Simulation summary

According to r2SCAN+rVV10, a rearranged form of fluorinated α-Al2O3(1-102), with terminal F and bridging F, after replacing 4.9 O per nm² by 2 F each (1.22 nm² supercell) (remark: a rebuilt layer, which a real surface needn't reach) has an initial mean Bader charge of surface Al later bonded to 1 added F of 2.60 e, an avg. Bader partial charge, surface Al carrying 1 added F, after modification of 2.62 e, a mean bond distance ⟨r⟩ before surface treatment for the surviving backbonds to F and O of a surface Al atom to which the treatment attaches 1 new F of 1.836 Å and an average length of intact back bonds to F and O after modification, for surface Al bonded to 1 added F of 1.869 Å. According to r2SCAN+rVV10, OH-terminated amorphous Ta₂O₅ (restructured, HCl uptake of 0.8 molecules nm⁻²) (1.27 nm² supercell) (remark: one patch of a glass that a learned potential made; the starting surface has a lower form) has an initial mean Bader charge of surface O later bonded to 1 added H of -1.17 e, an avg. Bader partial charge, surface O carrying 1 added H, after modification of -1.25 e, a ⟨d(O–Ta)⟩ of the intact back bonds before modification for surface O bonded to 1 of the added H atoms of 1.948 Å and a mean d(O–Ta) of intact back bonds, post-modification, surface O with 1 added H of 2.101 Å.